Crystal; Case; Functional; Remark; Result
gaseous HfCpF⁻; doublet, anion of: (cyclopentadienyl)fluorohafnium; ωB97X-D3(BJ); -; "Hirshfeld charge on the Hf atom -0.09 e; Hirshfeld charge on the cyclopentadienyl ligand -0.55 e; Hirshfeld charge on the F atom -0.36 e; Hirshfeld spin population on the Hf atom 0.81; Hirshfeld spin population on the cyclopentadienyl ligand 0.19; Hirshfeld spin population on the F atom 0.00"
gaseous Hf(MeCp)(NMe2); name: (dimethylamido)(methylcyclopentadienyl)hafnium; ωB97X-D3(BJ); a ground state's spin is unsure; "Hirshfeld charge on the Hf atom 0.33 e; Hirshfeld charge on the methylcyclopentadienyl ligand -0.12 e; Hirshfeld charge on the dimethylamido ligand -0.22 e"